## CuSO4 [P-42c], neutral Cu vacancy, 24-atom cell, from the pure elements
DFT-HSE06 results
remark: doubtful: it includes the strain energy of another functional's geometry
formation energy: 3.10 eV

## MgZrN₂ [#141], (101) slab, slab thickness = 12.0 Å
DFT-PBEsol results
electron affinity: 3.10 eV

## La3Pt3InGaSn [Pm]
DFT-PBEsol results
bulk modulus: 102 GPa

## GaBNP, two-dimensional structure
DFT (LDA) results
calculated widest gap near the Fermi level: 1.463 eV
calculated gap between filled and empty levels: 1.463 eV

## Rb₂AgAuH₆ [#139], (100) slab, slab thickness = 11.7 Å
DFT-r2SCAN results
ionization potential: 4.65 eV

## Ga₃PAsSb [#36]
DFT (LDA) results
electron effective mass: 0.05 m_e

## Sr₂Ir₄InGe₃ [#115], V_{Ir} (q = 0) center (site 2 of 3), 30-atom simulation cell
DFT-r2SCAN results
mean outward shift of the defect site's first shell of neighbours: -0.099 Å
largest shift of a host atom: 0.127 Å

## Y₂CuO₄ [#64], Zr_{Y} center, 1-in-8 replacement
vdW-DF3-opt1 results
remark: doubtful: it includes the strain energy of another functional's geometry
substitution energy: -0.93 eV

## alpha-V2O5 [Pmmn], Se substituting for O (1-fold site), 1 in 20
DFT-r2SCAN results
lattice constant a: 3.529 Å
lattice constant b: 11.46 Å
lattice constant c: 4.948 Å
mean distance from the doped site to its nearest neighbour: 2.124 Å
change in volume per atom: 12.16 %

## Mn₂RuC₆N₆ [#162], N_{C} (q = 0) center, 30-atom simulation cell
DFT-HSE06 results
calculated widest gap near the Fermi level: 2.202 eV
calculated gap between filled and empty levels: 2.043 eV
net spin moment of the cell: 1 μB
largest spin moment on one atom: 4.480 μB

## NbWPd₂Si₂ [#11], (010) slab, slab thickness = 5.5 Å
DFT-r2SCAN results
mean distance to the nearest neighbour: 2.437 Å
distance between the film's outermost nuclei: 4.074 Å
shortest distance between two atoms: 2.336 Å

## Bi₂Sb₂S₃Te₃, two-dimensional structure
DFT-r2SCAN results
electron affinity: 4.88 eV